r2SCAN+rVV10 predicts that CsRaBaPt (space group P3m1) has a heat of formation of -0.4 eV atom⁻¹.

DFT (r2SCAN) predicts that the scandium rhodium silicide Sc<sub>2</sub>Rh<sub>3</sub>Si<sub>5</sub> (space group P4/mnc, no. 128) has a heat of formation of -0.9 eV atom⁻¹.

DFT (r2SCAN) gives the Ir-Ga-Sn compound IrGaSn (space group F-43m, no. 216) a heat of formation of -0.3 eV atom⁻¹.

r2SCAN+rVV10 predicts that the tin ruthenium molybdenum selenide SnRu<sub>2</sub>Mo<sub>4</sub>Se<sub>8</sub> (space group P-1, no. 2) has a heat of formation of -0.5 eV atom⁻¹.